crystal	symmetry	system	functional	remark	vertical hole photoionization energy of the defect in charge state +1 [eV]
monoclinic ZrO2	P21/c	Mn on Zr's site, net spin 4 μB at charge +1 and 3 μB at charge 0	HISS	the spin is unsure; the host also self-traps holes; such values missed their lab check	2.53